Computed values

orthorhombic Li₃Cl₂At (space group Imm2), +1.2% biaxial strain parallel to (001)
functional: r²SCAN+D3(BJ)
average high-frequency dielectric constant: 2.907
direction-averaged n(0): 1.705

tetragonal Lu₂Zn₂AsSbO₂ (space group P4mm)
functional: r²SCAN+rVV10
V/N: 17.4 A^3/atom

CaZnSn (space group F-43m)
functional: WC
theoretical band gap: 0.00 eV

MgSe (space group Pmmn)
functional: PET-OMat-S (machine-learned potential)
direction-averaged lattice contribution to the thermal conductivity at 300 K: 5.267 W/mK
mean κ_lat of the monoisotopic crystal at T = 300 K: 5.461 W/mK

In4AlAs2Sb3 (space group Cm)
functional: DFT-LDA
formation enthalpy: -0.16 eV/atom

tetragonal Sc₄IrAu (space group P4/mmm)
functional: TM
V/N: 20.3 A^3/atom

trigonal NiCu₂ (space group P-3m1)
functional: DFT (PBEsol)
V/N: 10.9 A^3/atom

cubic CaMgLa₂ (space group Fm-3m)
functional: optB88-vdW
density of states within about 0.2 eV of the Fermi energy: 0.952 states/eV per atom
mean magnitude of the group velocity on the Fermi surface: 3.594 10⁵ m/s